Relaxed structures from a DFT study of interstitial O near the interface of Hf0.5Zr0.5O2/SiO2 on Si(001)

They can include metastable forms and reference structures, such as a clean host or a free molecule. Learned potentials proposed many of the starting structures, and made any amorphous part.

A periodic cell (H4Hf17O131Si122Zr16, charge -2), relaxed in r2SCAN:
290
Lattice="10.8885 0 0 0 10.8885 0 1.0861 -0.355 38.0228" pbc="T T T"
O 2.86 2.746 0.099
Si 1.595 1.756 0.329
Si 4.062 3.82 0.341
Si 2.063 7.041 0.342
O 8.328 8.106 0.322
Si 9.462 9.261 0.263
Si 4.159 9.404 0.446
Si 7.193 6.957 0.468
Si 7.6 1.735 0.606
Si 9.212 3.564 0.601
Si 0.277 8.127 1.508
Si 2.832 0.067 1.584
Si 5.707 2.709 1.647
Si 3.047 5.441 1.73
Si 8.544 -0.014 1.794
Si 0.133 2.744 1.84
Si 8.315 5.368 1.776
Si 5.663 8.181 1.768
Si 4.291 1.344 2.98
Si 9.81 6.771 2.972
Si 1.558 9.514 2.974
Si 1.582 4.138 3.073
Si 6.96 4.06 3.142
Si 4.361 6.786 3.136
Si 7.061 9.544 3.08
Si 9.846 1.284 3.224
Si 5.646 -0.002 4.399
Si 2.958 2.72 4.377
Si 8.384 2.686 4.448
Si 0.229 5.469 4.435
Si 8.441 8.132 4.374
Si 2.934 8.176 4.385
Si 5.676 5.432 4.521
Si 0.308 10.808 4.505
Si 1.647 1.349 5.799
Si 7.006 1.342 5.785
Si 4.28 4.061 5.805
Si 9.759 4.073 5.785
Si 1.587 6.825 5.778
Si 7.087 6.802 5.803
Si 4.306 9.515 5.777
Si 9.767 9.474 5.798
Si 8.388 -0.028 7.117
Si 0.243 2.704 7.137
Si 5.664 2.709 7.145
Si 2.933 5.453 7.134
Si 5.689 8.159 7.14
Si 2.982 -0.004 7.177
Si 8.417 5.425 7.176
Si 0.231 8.136 7.171
Si 9.742 1.337 8.482
Si 4.344 1.359 8.537
Si 1.588 4.094 8.498
Si 7.023 4.059 8.511
Si 4.318 6.784 8.499
Si 9.769 6.786 8.548
Si 1.594 9.506 8.51
Si 7.053 9.52 8.509
Si 11.079 -0.043 9.841
Si 2.979 2.763 9.849
Si 5.721 0.001 9.88
Si 8.372 2.682 9.863
Si 5.67 5.422 9.874
Si 11.122 5.418 9.896
Si 2.975 8.157 9.867
Si 8.391 8.154 9.891
Si 1.583 1.36 11.088
Si 9.706 4.06 11.21
Si 1.609 6.797 11.23
Si 7.01 6.793 11.238
Si 4.376 9.515 11.21
Si 7.052 1.336 11.301
Si 4.34 4.083 11.289
Si 9.729 9.515 11.281
Si 2.988 0.064 12.418
Si 11.082 2.633 12.453
Si 8.358 5.435 12.593
Si 2.986 5.493 12.623
Si 11.132 8.15 12.593
Si 5.699 8.161 12.645
Si 8.352 -0.06 12.713
Si 5.701 2.706 12.676
Si 1.55 4.021 13.731
Si 1.688 9.586 13.764
Si 9.752 6.792 13.947
Si 4.3 1.292 13.951
Si 9.802 1.304 13.951
Si 7.03 4.099 14.056
Si 4.273 6.902 14.065
Si 7.02 9.46 14.169
Si 2.644 2.498 15.09
Si 10.959 5.164 15.094
Si 0.575 0.16 15.184
Si 8.744 2.944 15.22
Si 3.296 8.756 15.245
Si 5.861 5.748 15.338
Si 5.115 10.38 15.261
Si 8.26 7.827 15.473
O 1.587 1.367 15.62
O 9.866 4.062 15.69
O 7.08 6.744 15.781
H 0.866 5.796 16.168
O 3.067 3.31 16.429
O 8.195 2.171 16.547
O 11.218 10.227 16.582
H 5.394 -0.075 16.66
O 5.102 5.413 16.737
O 2.509 8.639 16.708
O 8.936 8.101 16.945
Si 1.304 9.35 17.567
O 6.491 3.573 17.867
Si 7.862 2.724 18.041
Si 2.591 3.369 17.982
O 10.03 5.91 17.972
O 1.07 3.977 18.073
Si 5.318 4.654 18.147
Si 9.795 7.501 18.205
O 11.244 8.224 18.23
O 9.234 3.476 18.512
O 2.663 1.886 18.589
O 3.832 4.197 18.648
Si 10.508 4.505 18.661
O 1.984 10.255 18.713
O 7.416 1.527 18.997
O 5.944 5.583 19.304
Si 2.072 0.75 19.571
O 9 7.757 19.61
O 11.453 1.247 19.922
O 6.637 10.095 19.996
O 10.751 4.785 20.215
Si 7.512 0.559 20.286
O 9.114 0.277 20.427
Si 6.396 5.228 20.832
O 2.948 0.581 20.901
Si 10.368 1.039 21.086
O 7.845 4.567 21.058
Si 9.211 8.035 21.211
Hf 5.99 8.834 21.363
O 5.299 4.187 21.455
O 6.399 6.714 21.496
O 10.423 8.974 21.504
O 7.077 1.226 21.674
O 3.27 5.761 21.692
O 10.032 2.443 21.886
Zr 9.741 4.499 21.854
O 4.128 8.243 21.852
O 7.889 8.642 22.038
O 9.338 6.634 22.063
O 2.88 3.141 22.176
Si 3.906 4.371 22.23
O 1.542 7.668 22.18
O 10.978 0.29 22.384
Si 3.021 7.191 22.395
O 5.374 10.318 22.601
Hf 3.169 1.058 22.832
Zr 0.677 9.223 23.144
O 11.325 4.818 23.168
O 2.556 9.965 23.276
Zr 7.613 6.698 23.377
Hf 6.589 0.875 23.584
O 4.921 1.989 23.59
O 1.593 1.833 23.751
O 6.47 5.066 23.794
O 3.846 4.604 23.884
O 8.876 4.913 23.937
Hf 10.439 1.557 24.014
O 8.423 1.986 24.009
O 5.883 7.676 24.026
O 3.364 7.219 24.061
Hf 1.85 3.841 24.23
Zr 4.418 9.236 24.166
O 11.505 7.834 24.712
Zr 10.445 6.038 24.811
O 8.776 7.514 24.813
O 10.623 10.638 24.792
O 6.234 10.184 24.919
O 3.69 0.362 25.02
Zr 7.513 3.646 25.028
Hf 5.05 5.962 25
O 11.004 3.108 25.299
O 1.417 5.488 25.518
O 6.587 1.708 25.563
Zr 4.545 2.243 25.766
O 5.597 4.057 25.911
O 2.705 3.04 25.967
Hf 2.171 7.325 26.093
O 3.709 8.792 26.07
O 6.745 6.294 26.267
O 3.8 6.054 26.553
O 8.599 9.795 26.586
O 9.792 6.017 26.663
Zr 6.77 -0.229 26.838
Hf 8.303 7.632 26.831
O 1.445 0.813 26.876
O 8.036 3.787 26.891
O 1.253 9.135 26.906
Zr 2.994 10.502 26.946
Hf 10.504 10.469 26.856
O 9.943 1.509 27.107
O 4.698 0.864 27.311
Hf 0.93 2.751 27.252
O 6.491 8.762 27.536
Zr 6.511 4.948 27.902
O 1.959 6.91 28.125
O 9.963 7.956 28.084
O 7.319 1.167 28.202
O 10.396 3.964 28.256
O 4.894 3.72 28.413
O 2.237 3.771 28.448
Hf 8.877 2.556 28.471
Zr 3.401 5.446 28.587
O 7.99 6.281 28.562
Hf 9.907 5.881 28.857
O 5.241 6.406 28.893
O 2.686 9.804 28.919
O 10.591 10.363 28.917
Zr 11.704 8.532 29.049
Zr 5.654 1.936 29.264
O 0.92 1.889 29.414
O 7.327 3.597 29.359
Hf 5.796 8.348 29.405
O 5.382 10.432 29.537
O 3.742 1.528 29.933
O 11.067 6.94 30.175
O 9.228 1.889 30.348
O 7.479 8.458 30.29
Hf 2.363 2.932 30.36
O 3.048 4.995 30.504
Hf 3.629 10.406 30.518
Zr 10.856 0.514 30.651
O 9.465 4.746 30.75
O 4.351 8.486 30.84
O 11.748 9.392 30.963
O 6.083 2.21 31.105
Zr 7.758 3.177 31.531
O 0.964 3.768 31.638
O 1.952 0.938 31.679
Si 7.679 8.516 31.893
Si 10.474 4.56 31.984
O 7.004 4.938 32.177
O 9.103 7.899 32.217
Hf 11.087 7.917 32.232
O 9.87 0.062 32.35
O 2.337 7.292 32.272
O 7.415 10.024 32.397
O 3.378 3.422 32.504
Zr 2.396 5.256 32.527
O 6.385 7.661 32.49
O 11.138 5.871 32.665
O 3.239 9.898 32.65
O 7.889 1.739 32.906
Hf 4.038 7.984 32.934
O 4.691 6.032 33.021
Si 8.423 0.238 33.053
Si 2.682 0.464 33.089
O 9.709 3.66 33.121
Si 6.348 6.07 33.09
O 4.132 1.185 33.305
Si 4.101 2.747 33.775
O 11.113 8.66 34.049
O 5.471 3.454 34.204
O 1.749 0.674 34.377
O 2.392 5.369 34.474
O 7.16 6.352 34.45
O 8.376 -0.083 34.664
Si 10.047 3.508 34.763
O 3.411 7.762 34.836
O 11.601 3.033 34.987
O 3.237 2.699 35.155
Si 1.831 1.953 35.408
O 9.335 2.221 35.404
O 7.675 4.223 35.358
O 9.861 4.987 35.36
O 9.245 7.328 35.431
Si 8.378 5.835 35.504
Si 2.472 6.598 35.508
Si 10.664 8.073 35.489
Si 6.368 3.382 35.565
Si 8.203 1.128 35.707
O 6.728 1.806 35.768
O 11.893 7.11 35.949
O 10.704 9.235 36.699
O 1.858 1.33 36.922
O 5.58 3.931 36.88
O 2.989 5.961 36.93
O 7.817 6.03 37.073
O 8.455 0.588 37.212
H 10.805 3.609 37.297
H 5.917 9.617 37.272
O 4.166 7.911 38.012

A periodic cell (H4Hf17O131Si122Zr16, charge -2), relaxed in r2SCAN:
290
Lattice="10.8885 0 0 0 10.8885 0 1.0861 -0.355 38.0228" pbc="T T T"
O 8.284 8.086 0.239
O 2.828 2.765 0.328
Si 4.013 3.878 0.293
Si 9.415 9.254 0.261
Si 1.58 1.744 0.373
Si 2.008 7.057 0.399
Si 4.112 9.404 0.41
Si 7.476 1.839 0.503
Si 7.186 6.916 0.492
Si 9.181 3.584 0.572
Si 0.223 8.153 1.54
Si 2.822 0.065 1.595
Si 8.44 0.043 1.669
Si 5.669 2.805 1.657
Si 3.023 5.472 1.75
Si 5.62 8.175 1.732
Si 0.075 2.744 1.833
Si 8.314 5.366 1.811
Si 4.268 1.387 2.964
Si 9.776 6.795 3.001
Si 1.525 9.542 2.986
Si 7.02 9.573 3.022
Si 1.536 4.149 3.057
Si 4.328 6.816 3.146
Si 9.749 1.29 3.175
Si 6.919 4.102 3.172
Si 5.615 0.025 4.373
Si 2.917 2.742 4.366
Si 8.336 2.703 4.447
Si 0.203 5.483 4.441
Si 2.897 8.203 4.394
Si 8.392 8.176 4.361
Si 5.64 5.476 4.542
Si 0.239 10.844 4.478
Si 1.592 1.378 5.781
Si 6.967 1.357 5.784
Si 4.24 4.083 5.8
Si 9.721 4.091 5.781
Si 1.556 6.844 5.783
Si 7.05 6.848 5.809
Si 9.726 9.503 5.792
Si 4.275 9.551 5.769
Si 8.352 -0.002 7.119
Si 0.206 2.732 7.137
Si 5.624 2.73 7.14
Si 2.902 5.474 7.139
Si 5.652 8.198 7.145
Si 2.937 0.027 7.162
Si 8.382 5.455 7.168
Si 11.082 8.161 7.165
Si 4.301 1.385 8.533
Si 9.708 1.364 8.483
Si 1.553 4.119 8.502
Si 6.988 4.085 8.503
Si 4.286 6.812 8.5
Si 9.734 6.811 8.547
Si 1.56 9.532 8.504
Si 7.019 9.551 8.516
Si 11.048 -0.017 9.84
Si 5.684 0.032 9.881
Si 8.34 2.712 9.861
Si 2.945 2.79 9.853
Si 5.639 5.449 9.873
Si 11.089 5.447 9.899
Si 2.942 8.184 9.866
Si 8.359 8.18 9.893
Si 1.552 1.384 11.091
Si 9.676 4.086 11.214
Si 1.578 6.826 11.233
Si 6.981 6.816 11.24
Si 4.344 9.541 11.212
Si 7.019 1.366 11.302
Si 4.31 4.111 11.29
Si 9.699 9.541 11.283
Si 2.957 0.089 12.422
Si 11.054 2.66 12.458
Si 2.958 5.522 12.625
Si 8.329 5.46 12.598
Si 5.672 8.187 12.648
Si 11.104 8.179 12.598
Si 8.324 -0.031 12.714
Si 5.673 2.736 12.679
Si 1.526 4.046 13.737
Si 1.661 9.612 13.775
Si 4.273 1.317 13.95
Si 9.777 1.329 13.958
Si 9.726 6.817 13.951
Si 7.005 4.123 14.065
Si 4.248 6.927 14.07
Si 6.998 9.487 14.173
Si 2.625 2.524 15.094
Si 10.933 5.189 15.096
Si 0.554 0.191 15.197
Si 8.722 2.969 15.229
Si 3.276 8.783 15.249
Si 5.841 5.777 15.342
Si 5.092 10.408 15.261
Si 8.239 7.853 15.48
O 1.563 1.401 15.635
O 9.841 4.089 15.705
O 7.056 6.774 15.795
H 0.839 5.822 16.172
O 3.066 3.325 16.438
O 8.184 2.195 16.565
O 11.207 10.266 16.606
H 5.367 -0.047 16.661
O 5.089 5.439 16.748
O 2.497 8.672 16.721
O 8.919 8.119 16.959
Si 1.294 9.382 17.579
O 6.489 3.605 17.89
Si 2.591 3.39 17.987
O 10.029 5.936 17.993
Si 7.857 2.752 18.054
O 1.068 3.995 18.081
Si 5.311 4.683 18.155
Si 9.788 7.527 18.212
O 11.233 8.256 18.245
O 9.231 3.499 18.533
O 2.664 1.911 18.61
O 3.829 4.22 18.662
Si 10.508 4.526 18.665
O 1.977 10.276 18.738
O 7.412 1.566 19.03
O 5.938 5.615 19.315
Si 2.072 0.775 19.587
O 9.002 7.779 19.631
O 11.454 1.272 19.944
O 6.632 10.129 20.03
O 10.761 4.798 20.224
Si 7.509 0.595 20.312
O 9.109 0.301 20.452
Si 6.403 5.261 20.835
O 2.946 0.612 20.925
Si 10.369 1.059 21.102
O 7.854 4.606 21.072
Si 9.225 8.057 21.226
Hf 5.999 8.864 21.393
O 5.313 4.216 21.469
O 6.403 6.743 21.51
O 10.436 8.995 21.524
O 7.077 1.255 21.707
O 3.28 5.796 21.695
O 10.034 2.459 21.912
Zr 9.753 4.515 21.856
O 4.138 8.277 21.866
O 9.361 6.657 22.086
O 7.903 8.66 22.061
O 2.9 3.17 22.205
Si 3.919 4.408 22.237
O 1.555 7.699 22.204
O 10.977 0.304 22.4
Si 3.036 7.223 22.407
O 5.362 10.355 22.637
Hf 3.2 1.075 22.849
O 11.34 4.826 23.174
Zr 0.691 9.253 23.162
O 2.577 9.999 23.324
Zr 7.631 6.713 23.379
Hf 6.59 0.897 23.616
O 4.927 2.013 23.653
O 1.609 1.834 23.755
O 6.495 5.087 23.812
O 3.858 4.655 23.885
Hf 10.451 1.565 24.026
O 8.431 1.998 24.036
O 8.894 4.915 23.952
O 5.898 7.691 24.047
O 3.375 7.256 24.078
Hf 1.881 3.844 24.223
Zr 4.431 9.263 24.21
O 11.509 7.856 24.732
Zr 10.468 6.044 24.806
O 8.778 7.501 24.844
O 10.653 10.644 24.809
O 6.285 10.178 24.935
Zr 7.532 3.658 25.041
Hf 5.066 5.981 25.005
O 3.749 0.356 25.114
O 11.023 3.11 25.303
O 1.439 5.498 25.51
O 6.608 1.709 25.606
Zr 4.579 2.242 25.87
O 2.73 3.031 25.947
O 5.619 4.074 25.904
Hf 2.182 7.334 26.089
O 3.738 8.787 26.116
O 6.748 6.296 26.32
O 3.81 6.068 26.549
O 8.654 9.752 26.604
O 9.829 6.014 26.672
Zr 6.838 10.632 26.842
O 1.493 0.794 26.903
O 8.033 3.769 26.928
Hf 8.337 7.596 26.865
Hf 10.55 10.454 26.875
O 1.29 9.126 26.957
Zr 3.036 10.473 27.034
O 9.957 1.487 27.09
Hf 0.944 2.729 27.232
O 4.773 0.816 27.404
O 6.549 8.776 27.631
Zr 6.519 4.92 27.906
O 1.941 6.891 28.119
O 9.97 7.917 28.149
O 7.338 1.133 28.238
O 4.941 3.565 28.326
O 10.413 3.941 28.254
O 2.266 3.767 28.38
Hf 8.907 2.518 28.47
Zr 3.369 5.47 28.567
O 8.03 6.184 28.58
Hf 9.959 5.854 28.871
O 5.243 6.366 28.904
O 10.619 10.344 28.938
O 2.779 9.737 29.008
Zr 11.717 8.519 29.1
Zr 5.649 1.872 29.265
O 0.909 1.866 29.384
O 7.317 3.495 29.431
Hf 5.802 8.298 29.478
O 5.48 10.458 29.717
O 3.739 1.487 29.883
O 11.116 6.892 30.206
O 9.282 1.903 30.333
Hf 2.352 2.927 30.273
O 2.992 5.054 30.448
O 7.393 8.121 30.471
Hf 3.7 10.388 30.637
Zr 10.87 0.489 30.716
O 9.549 4.701 30.794
O 4.446 8.465 30.967
O 11.702 9.338 31.007
O 5.798 2.579 31.233
Zr 7.902 3.281 31.507
O 1.948 0.846 31.649
O 1.038 3.692 31.658
Si 10.568 4.484 32.032
Si 7.711 8.374 32.044
O 7.086 5.012 32.114
O 3.437 3.28 32.15
O 2.404 7.179 32.332
O 9.167 7.792 32.302
Hf 11.156 7.819 32.266
O 7.491 9.932 32.332
O 9.842 0.143 32.396
O 7.731 1.682 32.581
Si 4.818 2.549 32.557
Zr 2.529 5.13 32.589
O 4.304 0.994 32.723
O 11.228 5.776 32.733
O 3.155 9.793 32.745
O 6.484 7.6 32.874
Si 8.341 0.259 33.041
Si 2.765 0.456 33.045
O 4.724 5.936 33.037
Hf 4.057 7.937 33.048
O 9.77 3.54 33.104
Si 6.372 5.935 33.201
O 5.464 3.26 33.813
O 11.167 8.66 34.045
O 2.037 0.821 34.384
O 2.479 5.269 34.518
O 8.013 0.143 34.601
O 7.178 5.828 34.599
Si 10.136 3.277 34.788
O 3.437 7.661 34.919
O 11.77 3.051 35.017
O 9.416 1.989 35.31
O 3.655 2.629 35.35
O 7.242 3.053 35.444
O 9.619 4.723 35.356
O 9.291 7.295 35.353
Si 2.17 2.079 35.457
Si 5.515 2.774 35.459
Si 10.727 8.065 35.474
Si 7.709 1.469 35.601
Si 8.494 5.879 35.562
Si 2.482 6.493 35.562
O 5.913 1.196 35.69
O 11.861 6.986 35.877
O 10.742 9.181 36.687
O 5.335 3.857 36.767
O 1.938 1.366 36.929
O 2.91 5.91 37.018
O 8.057 0.893 37.125
O 7.894 5.895 37.081
H 5.854 9.612 37.23
H 10.812 3.695 37.304
O 4.091 7.922 37.995

A periodic cell (H4Hf17O131Si122Zr16, charge -2), relaxed in r2SCAN:
290
Lattice="10.8885 0 0 0 10.8885 0 1.0861 -0.355 38.0228" pbc="T T T"
O 2.77 2.74 0.167
O 8.247 8.071 0.225
Si 9.373 9.242 0.244
Si 1.487 1.751 0.342
Si 7.371 1.755 0.318
Si 3.939 3.875 0.297
Si 1.929 7.038 0.365
Si 4.038 9.382 0.385
Si 9.089 3.553 0.471
Si 7.155 6.899 0.49
Si 0.166 8.137 1.527
Si 8.363 0.041 1.601
Si 2.747 0.06 1.558
Si 5.626 2.763 1.577
Si 2.938 5.462 1.736
Si 5.566 8.164 1.699
Si 10.878 2.766 1.789
Si 8.267 5.324 1.784
Si 4.207 1.38 2.919
Si 1.462 4.134 3.043
Si 9.718 6.771 2.978
Si 1.467 9.531 2.962
Si 6.966 9.568 2.984
Si 9.677 1.284 3.117
Si 6.855 4.067 3.124
Si 4.272 6.803 3.115
Si 5.562 0.02 4.336
Si 2.862 2.729 4.337
Si 8.336 8.165 4.328
Si 8.279 2.687 4.414
Si 0.147 5.478 4.43
Si 2.847 8.194 4.368
Si 0.17 10.84 4.436
Si 5.585 5.452 4.501
Si 1.535 1.365 5.749
Si 4.228 9.544 5.74
Si 6.915 1.345 5.758
Si 4.187 4.071 5.775
Si 9.665 4.077 5.757
Si 1.509 6.837 5.766
Si 6.997 6.83 5.774
Si 9.673 9.492 5.763
Si 2.888 0.019 7.135
Si 8.304 -0.012 7.097
Si 5.578 2.723 7.119
Si 11.047 2.724 7.114
Si 8.334 5.448 7.145
Si 2.857 5.466 7.121
Si 5.607 8.188 7.117
Si 11.036 8.158 7.144
Si 4.257 1.377 8.512
Si 9.665 1.354 8.462
Si 1.51 4.109 8.484
Si 6.946 4.077 8.485
Si 4.245 6.805 8.48
Si 9.692 6.803 8.527
Si 1.519 9.525 8.485
Si 6.976 9.538 8.498
Si 11.011 -0.021 9.823
Si 8.305 2.707 9.846
Si 2.907 2.784 9.839
Si 2.906 8.18 9.849
Si 5.645 0.025 9.865
Si 5.603 5.445 9.857
Si 11.052 5.443 9.885
Si 8.322 8.173 9.88
Si 1.516 1.377 11.081
Si 9.643 4.079 11.205
Si 1.547 6.822 11.221
Si 6.947 6.808 11.232
Si 4.31 9.534 11.203
Si 6.987 1.36 11.288
Si 4.277 4.108 11.277
Si 9.668 9.537 11.27
Si 2.923 0.083 12.415
Si 11.027 2.657 12.455
Si 2.933 5.524 12.618
Si 8.299 5.454 12.595
Si 5.647 8.184 12.643
Si 11.078 8.18 12.589
Si 8.3 -0.032 12.706
Si 5.646 2.737 12.667
Si 1.507 4.044 13.73
Si 1.634 9.61 13.78
Si 4.248 1.315 13.933
Si 9.705 6.814 13.939
Si 9.754 1.324 13.96
Si 6.981 4.115 14.068
Si 4.227 6.925 14.074
Si 6.983 9.482 14.168
Si 2.616 2.531 15.093
Si 10.913 5.187 15.086
Si 0.538 0.195 15.208
Si 8.701 2.962 15.239
Si 5.077 10.412 15.246
Si 5.829 5.779 15.347
Si 3.261 8.79 15.252
Si 8.239 7.851 15.489
O 1.546 1.413 15.623
O 9.818 4.092 15.693
O 7.05 6.775 15.783
H 0.819 5.824 16.159
O 3.075 3.321 16.435
H 5.349 -0.034 16.644
O 8.19 2.191 16.587
O 11.212 10.29 16.629
O 2.503 8.705 16.733
O 5.096 5.453 16.762
O 8.926 8.103 16.966
Si 1.305 9.411 17.607
O 6.516 3.627 17.888
Si 2.617 3.389 17.993
O 10.062 5.942 18.009
Si 7.877 2.766 18.078
O 1.095 3.997 18.082
Si 5.335 4.698 18.17
Si 9.806 7.531 18.228
O 11.244 8.275 18.252
O 9.26 3.509 18.532
O 2.705 1.913 18.617
O 3.853 4.226 18.663
Si 10.54 4.53 18.679
O 1.99 10.296 18.772
O 7.426 1.608 19.081
O 5.965 5.626 19.33
Si 2.121 0.796 19.626
O 9.034 7.781 19.652
O 0.621 1.319 19.977
O 6.681 10.154 20.054
O 10.798 4.793 20.237
Si 7.563 0.615 20.35
O 9.168 0.326 20.43
Si 6.442 5.283 20.852
O 2.997 0.643 20.963
Si 10.411 1.08 21.117
O 7.896 4.634 21.087
Si 9.274 8.066 21.249
Hf 6.054 8.896 21.426
O 5.357 4.24 21.492
O 6.443 6.764 21.527
O 10.483 9.012 21.531
O 3.33 5.824 21.721
O 7.17 1.241 21.768
O 10.054 2.469 21.938
Zr 9.799 4.529 21.881
O 4.197 8.304 21.883
O 9.418 6.667 22.112
O 7.956 8.667 22.085
O 1.622 7.752 22.196
O 2.949 3.205 22.255
Si 3.974 4.442 22.279
O 11.017 0.325 22.414
Si 3.093 7.256 22.425
O 5.42 10.375 22.678
Hf 3.283 1.12 22.902
O 11.381 4.811 23.203
Zr 0.75 9.288 23.165
Zr 7.667 6.717 23.396
O 2.64 10.036 23.386
Hf 6.617 0.928 23.676
O 4.996 2.042 23.652
O 1.659 1.848 23.783
O 3.909 4.706 23.92
O 6.532 5.099 23.859
Hf 10.496 1.607 24.036
O 8.929 4.916 23.974
O 8.463 2.039 24.107
O 3.411 7.291 24.097
O 5.945 7.701 24.084
Hf 1.957 3.848 24.265
Zr 4.497 9.294 24.254
O 11.535 7.868 24.71
O 10.673 -0.201 24.823
Zr 10.501 6.047 24.816
O 8.802 7.494 24.866
O 6.347 10.189 24.986
Zr 7.573 3.681 25.095
Hf 5.116 6.009 25.06
O 3.844 0.389 25.2
O 11.084 3.118 25.342
O 1.475 5.518 25.524
O 6.63 1.725 25.696
O 2.811 3.037 25.975
O 5.664 4.114 25.973
Hf 2.197 7.366 26.059
O 3.775 8.771 26.135
Zr 4.683 2.286 26.199
O 6.783 6.277 26.374
O 3.816 6.086 26.579
O 8.703 9.745 26.641
O 9.874 6.028 26.686
Zr 6.875 -0.25 26.91
O 1.544 0.806 26.891
Hf 8.362 7.586 26.89
O 1.294 9.138 26.948
Hf 10.576 10.505 26.878
O 8.088 3.753 26.997
Zr 3.084 10.471 27.016
O 10.026 1.528 27.178
Hf 1.019 2.738 27.262
O 4.882 0.627 27.535
O 6.596 8.761 27.691
Zr 6.565 4.829 27.967
O 1.918 6.931 28.114
O 5.149 3.185 28.219
O 9.964 7.919 28.212
O 10.517 3.958 28.291
O 7.488 1.06 28.364
O 2.416 3.804 28.381
Hf 8.978 2.554 28.59
Zr 3.333 5.59 28.586
O 8.057 6.132 28.583
Hf 9.99 5.86 28.892
O 5.272 6.296 28.898
O 2.821 9.703 28.99
O 10.677 10.373 28.961
Zr 0.841 8.544 29.096
O 1.124 1.84 29.355
Zr 5.868 1.729 29.539
Hf 5.837 8.227 29.503
O 7.36 3.411 29.575
O 5.562 10.377 29.877
O 3.896 1.439 30.042
O 11.177 6.906 30.223
Hf 2.516 2.937 30.255
O 9.548 2.002 30.411
O 3.194 5.051 30.477
O 7.407 7.941 30.5
Hf 3.701 10.315 30.629
Zr 10.982 0.521 30.704
O 9.511 4.788 30.74
O 4.412 8.361 30.943
O 0.92 9.345 31.014
O 5.731 2.816 31.417
O 1.086 3.843 31.397
O 2.052 0.831 31.699
Zr 7.986 3.181 31.828
O 7.503 1.233 31.892
Si 10.614 4.551 31.879
Si 7.717 8.151 32.073
O 7.123 4.961 32.234
Hf 11.168 7.837 32.246
O 9.813 0.025 32.272
O 3.297 3.273 32.279
O 9.184 7.612 32.328
O 2.384 7.244 32.355
O 7.461 9.671 32.443
Zr 2.489 5.185 32.531
Si 4.746 2.705 32.679
O 11.253 5.789 32.697
Si 8.274 0.127 32.793
O 3.358 9.854 32.776
O 9.93 3.504 32.909
O 6.439 7.474 32.897
O 4.645 5.896 33.008
Hf 4.085 7.92 33.045
Si 2.855 0.487 33.103
O 4.352 1.166 33.068
Si 6.283 5.833 33.253
O 8.084 2.772 34.021
O 5.286 3.535 33.971
O 11.11 8.698 34.028
O 8.098 0.26 34.4
O 1.988 0.724 34.404
O 2.428 5.215 34.496
Si 9.71 3.256 34.639
O 6.997 5.813 34.716
O 11.472 2.885 34.915
O 3.4 7.619 34.906
O 9.471 4.804 35.15
O 9.19 7.374 35.347
Si 7.817 1.524 35.412
Si 1.852 2.006 35.43
O 3.397 2.605 35.425
Si 10.669 8.081 35.439
Si 5.008 2.928 35.478
Si 8.406 5.953 35.528
Si 2.409 6.46 35.513
O 6.145 1.786 35.576
O 11.782 6.965 35.806
O 9.266 2.261 35.881
O 5.286 3.935 36.747
O 10.714 9.175 36.675
O 1.762 1.332 36.934
O 7.849 0.76 36.983
O 2.814 5.89 36.989
O 7.891 5.864 37.079
H 5.771 9.58 37.193
H 10.776 3.782 37.277
O 4.027 7.892 37.97
